First-principles data

| Compound | Symmetry | Case | Method | Remark | Result |
|---|---|---|---|---|---|
| GaAs | F-43m, no. 216 | Ga-site P in the core of the 30° Ga-core Shockley partial, Burgers vector 1/6⟨112⟩, line along ⟨110⟩, glide plane (111), core structure: glide set, with its core atoms paired along the line, one defect per 16.0 Å of line | HSE06 on r²SCAN geometries | the same calculation in r2SCAN missed its lab check in Si; includes the potential of a charged line, which depends on the cell | binding energy to the dislocation in charge state +2 (positive = attractive) 1.68 eV; binding energy to the dislocation in charge state +1 (positive = attractive) 1.52 eV |
| SiC | P6_3mc, no. 186 | substitutional Ta on the Si site at the C core of the basal 30° Shockley partial dislocation, 4H polytype, Burgers vector 1/3⟨1-100⟩, line along ⟨11-20⟩, glide plane (0001), core structure: glide set, with its core atoms paired along the line, one defect per 12.3 Å of line | HSE06 on r²SCAN geometries | the same calculation in r2SCAN missed its lab check in Si | binding energy to the dislocation in charge state +1 (positive = attractive) 0.80 eV; binding energy to the dislocation in charge state 0 (positive = attractive) 1.60 eV |
| Si | Fd-3m | Pt on Si's site at the Frank partial of vacancy type, Burgers vector 1/3⟨111⟩, line along ⟨110⟩, fault plane (111), core structure: 5/7 ring, with every atom fourfold, one defect per 15.4 Å of line | DFT-r2SCAN | this method missed its lab check | binding energy to the dislocation in charge state 0 (positive = attractive) 1.60 eV; binding energy to the dislocation in charge state -1 (positive = attractive) 1.77 eV |